Simulation summary

We ran harmonic transition-state theory on r²SCAN+rVV10//rev-vdW-DF2 on the reaction CH3C(CH2)CH3* → CH3C(CH2)CH2* + H* on Al/Ru-terminated RuAl(110) (remark: the same calculation in rev-vdW-DF2 missed its lab check on barriers; the slab's lower magnetic state isn't used) and found that its log10 of the forward rate constant in s⁻¹ at 200 °C is 10.4, its log10 of the forward rate constant in s⁻¹ at 300 °C is 10.9, its log10 of the forward rate constant in s⁻¹ at 400 °C is 11.2, its 300 °C reverse rate constant per site at unit coverages, log10(k/s⁻¹) is 4.6 and its log10 of the probability of reaction per surface impingement from the gas at 300 °C is 0.0.

When the reaction Ti(CH3)2Cp2* → Ti(CH3)Cp2* + CH3* on Si-terminated C54-TiSi2(111) precovered with 13.2 H per nm² (1.82 nm² of surface per periodic cell) is calculated with harmonic transition-state theory on optB88-vdW//rev-vdW-DF2 (remark: the same calculation in rev-vdW-DF2 missed its lab check on clean surfaces' barriers; the surface itself rearranges; the layer rearranges into a lower form than its reference; the layer has a lower arrangement that the search missed; counts from the reactant's rearranged layer; the top may be too high, as its layer is in a higher form than the reactant's; the search may have missed a lower arrangement of the layer; may include a further rebuilding of the surface; only an estimate, as no saddle converged; may be too fast, as any rise to the separated fragments isn't counted), the log10 of the forward rate constant in s⁻¹ at 200 °C is 1.5, the log10 of the forward rate constant in s⁻¹ at 300 °C is 3.3 and the log10 of the forward rate constant in s⁻¹ at 400 °C is 4.6.

When the Langmuir–Hinshelwood step NH<sub>3</sub>* + O* → NH<sub>2</sub>* + OH* on the (111) surface of Ir precovered with 9.7 O per nm² (1.03 nm² of surface per periodic cell) is calculated with harmonic transition-state theory on RPBE//rev-vdW-DF2 (remark: the layer rearranges into a higher form than its reference, and a lower one may exist; the search may have missed a lower arrangement of the layer), the 200 °C forward rate constant per site at unit coverages, log10(k/s⁻¹) is 8.0, the 300 °C forward rate constant per site at unit coverages, log10(k/s⁻¹) is 9.0, the 400 °C forward rate constant per site at unit coverages, log10(k/s⁻¹) is 9.7 and the 300 °C reverse rate constant per site at unit coverages, log10(k/s⁻¹) is 13.1.

When AlHF<sub>2</sub>(ads) → AlF<sub>2</sub>(ads) + H(ads) on Al-terminated Ni<sub>2</sub>Al<sub>3</sub>(10-11) is calculated with harmonic transition-state theory on RPBE//rev-vdW-DF2, the log10 of the forward rate constant in s⁻¹ at 200 °C is 9.5, the log10 of the forward rate constant in s⁻¹ at 300 °C is 10.2, the log10 of the forward rate constant in s⁻¹ at 400 °C is 10.6, the 300 °C reverse rate constant per site at unit coverages, log10(k/s⁻¹) is 10.4 and the log10 of the probability of reaction per surface impingement from the gas at 300 °C is 0.0.

We ran harmonic transition-state theory on rev-vdW-DF2 on the elementary step Si<sub>2</sub>H<sub>6</sub>* → SiH<sub>3</sub>SiH<sub>2</sub>* + H* on the Si termination of tetragonal MoSi<sub>2</sub>(112) at 16.9 nm⁻² F precoverage (1.24 nm² of surface per periodic cell) (remark: this method missed its lab check on clean surfaces' barriers; the surface itself rearranges; the layer has a lower arrangement that the search missed; the layer rearranges into a higher form than its reference, and a lower one may exist; may include a further rebuilding of the surface) and found that its log10 of the forward rate constant in s⁻¹ at 200 °C is -2.1, its log10 of the forward rate constant in s⁻¹ at 300 °C is 0.2 and its log10 of the forward rate constant in s⁻¹ at 400 °C is 1.8.

When the Langmuir–Hinshelwood step Mo(CH<sub>2</sub>CHCH<sub>2</sub>)<sub>4</sub>* + O* → Mo(CH<sub>2</sub>CHCH<sub>2</sub>)<sub>3</sub>(CH<sub>2</sub>CHCH)* + OH* on the (110) surface of Mo precovered with 9.1 O per nm² (1.75 nm² of surface per periodic cell) is calculated with harmonic transition-state theory on r²SCAN+rVV10//rev-vdW-DF2 (remark: the same calculation in rev-vdW-DF2 missed its lab check on clean surfaces' barriers; may be too fast, as any rise to the separated fragments isn't counted), the 200 °C forward rate constant per site at unit coverages, log10(k/s⁻¹) is -0.6, the 300 °C forward rate constant per site at unit coverages, log10(k/s⁻¹) is 1.8 and the 400 °C forward rate constant per site at unit coverages, log10(k/s⁻¹) is 3.5.

When the reaction H2* → 2 H* on Al-terminated γ-TiAl(110) precovered with 10.2 CH3 per nm² (1.37 nm² of surface per periodic cell) is calculated with harmonic transition-state theory on rev-vdW-DF2 (remark: this method missed its lab check on clean surfaces' barriers; the surface itself rearranges; the layer rearranges into a lower form than its reference; the layer has a lower arrangement that the search missed; counts from the reactant's rearranged layer; may include a further rebuilding of the surface), the log10 of the forward rate constant in s⁻¹ at 200 °C is -2.8, the log10 of the forward rate constant in s⁻¹ at 300 °C is -0.6, the log10 of the forward rate constant in s⁻¹ at 400 °C is 1.0 and the 300 °C reverse rate constant per site at unit coverages, log10(k/s⁻¹) is -10.0.

When the Ru(acac)2(CO)<sub>2</sub>* → Ru(acac)(CO)<sub>2</sub>* + acac* step on Ru(0001) with 5.7 CO per 100 Å² preadsorbed (1.59 nm² cell, acac: acetylacetonate) is calculated with harmonic transition-state theory on RPBE//rev-vdW-DF2 (remark: a lower path may have been missed; DFT didn't follow the whole path; may be too fast, as any rise to the separated fragments isn't counted; the reactant is unbound in this method, so this means little), the log10 of the forward rate constant in s⁻¹ at 200 °C is 4.4, the log10 of the forward rate constant in s⁻¹ at 300 °C is 6.1 and the log10 of the forward rate constant in s⁻¹ at 400 °C is 7.2.